Simulation summary

1. amorphous SiO2 surface model (OH coverage = 4.1 nm⁻²), band of the torsion of CH3 bonded to N (mixed with the rock of CH3 bonded to N; one mode per cell) at the reacting site before the step O-H* + O-Hf(C5H5)(NMe2)2* → (O)2Hf(C5H5)(NMe2)* + HNMe2 (earlier: HfCp(NMe2)3 binds at O-H and loses NMe2 as HNMe2), lateral cell size 1.5 nm²: rev-vdW-DF2 (remark: such values missed their lab check in r2SCAN+rVV10; one small patch, and a learned potential made the glass) wave number (harmonic) 327 cm⁻¹
2. Si(001)-(2×1) surface terminated with hydrogen except at the reaction site, band of the Ge-B stretch of BH2 bonded to Ge and Si (mixed with the Si-B stretch of BH2 bonded to Ge and Si; motion of the slab's own bonds; one mode per cell) at the reacting site after the step B2H6(g) → BH3* + BH3(g) (at the two atoms of one dimer (bare Si and bare Ge)), lateral cell size 2.4 nm²: rev-vdW-DF2 (remark: the product may have lower forms) wave number (harmonic) 482 cm⁻¹